Simulation summary

MgB2O4 [C2/c], compare: mixture
functional: BEEF-vdW against the same mixture relaxed again
ΔE vs. competing-phase mixture (BEEF-vdW): 66 meV atom⁻¹

TiIn2CaO6 [No. 4]
functional: DFT (r2SCAN)
average volume per atom: 12 Å³ per atom

Fe2Co12P7 [P-6]
functional: DFT (r2SCAN)
average volume per atom: 11 Å³ per atom

Pt7NiFe8 [No. 123], double counting: fixed, kelvin: 600
functional: r2SCAN+DMFT at 600 K with a fixed double counting, paramagnetic
PM-state E_gap (DMFT): 0.0 eV

PdCo8 [No. 139], compare: mixture
functional: RPBE
RPBE equilibrium volume: 11.80 Å³ per atom
RPBE enthalpy of formation ΔHf at 0 K: 0.035 eV per atom
maximum local magnetic moment (RPBE): 1.84 μ_B

Mo2ZrO7 [No. 14]
functional: r2SCAN+rVV10
average volume per atom: 12 Å³ per atom

RuZrP2 [No. 60]
functional: r2SCAN+rVV10
crystal density: 6.61 g cm⁻³
energy above the lowest-energy combination of other phases: 124 meV atom⁻¹
E_coh per atom: 5.94 eV per atom
total DOS at the Fermi energy: 0.19 per eV per atom

FeSrO2 [No. 63]
functional: DFT (r2SCAN)
bulk modulus B: 95 GPa

Zn3Cu9Ti4 [No. 221]
functional: DFT (r2SCAN)
total magnetic moment per atom: 0.0 μ_B/atom

CuAgF3 [No. 2]
functional: r2SCAN+U
ΔEf: -1.6 eV per atom

GaLi3P2 [No. 64]
functional: DFT (r2SCAN)
ΔEf: -0.7 eV per atom

Ge3Si4P2S3 [No. 21]
functional: r2SCAN+rVV10
total magnetic moment per atom: 0.0 μ_B/atom